Within rev-vdW-DF2, Al(Me-amd)(CH3) adsorbed on Al/Ir-terminated IrAl(110) (Me-amd: N,N'-dimethylacetamidinate) is found to have a shortest Al–Ir bond length between adsorbate and surface of 2.45 Å, a nearest-neighbor distance from adsorbate Al to surface Al of 2.96 Å, a shortest N–Al bond length between adsorbate and surface of 2.16 Å, a max. Al-C bond length (adsorbate) of 2.44 Å, a max. Al-N bond length (adsorbate) of 2.03 Å and a max. C-N bond length (adsorbate) of 1.47 Å.